r²SCAN+rVV10 run on In2TeS2 (Cm) finished: crystal density = 5.53 g/cm³, energy above the lowest-energy combination of other phases = 98 meV/atom, E_coh per atom = 3.35 eV/atom, electronic density of states at the Fermi level N(E_F) = 0.10 per eV per atom
r²SCAN+U run on Na4LiCu5O6F2 (P21/m) finished: crystal density = 4.47 g/cm³, energy above the lowest-energy combination of other phases = 41 meV/atom, electronic density of states at the Fermi level N(E_F) = 0.10 per eV per atom